DFT results

[OFR2] hexagonal MgPt2Ga (P63/mmc, #194), neutral magnesium vacancy, 32-atom supercell: density of states within about 0.4 eV of the Fermi energy = 0.406 states/eV per atom
[PBEsol] tetragonal Ca2Zn4AlGe3 (P-4m2, #115), neutral germanium-on-aluminum antisite defect, 40-atom supercell: density of states within about 0.4 eV of the Fermi energy = 0.192 states/eV per atom
[MS0] tetragonal MnFe2Ni2 (P4/mmm, #123), chromium substituting for iron (next to 4 Fe, 4 Mn and 4 Ni), x_Cr = 12.5% (remark: doubtful: the run may have ended in a false, metastable or unconverged electronic or spin state): density of states within about 0.4 eV of the Fermi energy = 0.666 states/eV per atom, spin polarization near EF = -42.22 %, net μ_spin per cell = 39.77 μ_B
[WC] tetragonal Mg2ZnCdS3Se (P4/mmm, #123): density of states within about 0.4 eV of the Fermi energy = 0.092 states/eV per atom
[LDA] tetragonal Zr2AuAg (I4/mmm, #139), platinum substituting for gold, on 1 of 8 sublattice sites: density of states within about 0.4 eV of the Fermi energy = 0.973 states/eV per atom
[LDA] Cu2Ag4Au2Al (Cm): density of states within about 0.4 eV of the Fermi energy = 0.290 states/eV per atom
[rVV10] 1T-NbS2, platinum substituting for niobium, on 1 of 9 sublattice sites: density of states within about 0.4 eV of the Fermi energy = 0.522 states/eV per atom
[HSE06] B8 AlAs, chromium substituting for aluminum, on 1 of 18 sublattice sites: density of states within about 0.4 eV of the Fermi energy = 0.137 states/eV per atom, spin polarization near EF = 5.19 %, net μ_spin per cell = 2.864 μ_B, max. atomic spin moment ms = 3.262 μ_B
[rev-vdW-DF2] Sn2S2SeTe (Pm): density of states within about 0.4 eV of the Fermi energy = 0.236 states/eV per atom
[r2SCAN] orthorhombic RuFeP2 (Pmc21, #26), neutral phosphorus-on-ruthenium antisite defect, 32-atom supercell: density of states within about 0.4 eV of the Fermi energy = 0.368 states/eV per atom, spin polarization near EF = -11.17 %, net μ_spin per cell = 2.157 μ_B, max. atomic spin moment ms = 0.856 μ_B
[r2SCAN] monoclinic Fe2Co5Ni5 (C2/m, #12), neutral nickel-on-cobalt antisite defect (next to 5 Co, 2 Fe and 5 Ni), 36-atom supercell: density of states within about 0.4 eV of the Fermi energy = 0.782 states/eV per atom, spin polarization near EF = -65.24 %, net μ_spin per cell = 54.09 μ_B, max. atomic spin moment ms = 3.058 μ_B
[HSEsol] monoclinic GaB3N2P2 (Cm, #8), neutral boron-on-gallium antisite defect (3-fold site), 32-atom supercell: density of states within about 0.4 eV of the Fermi energy = 0.099 states/eV per atom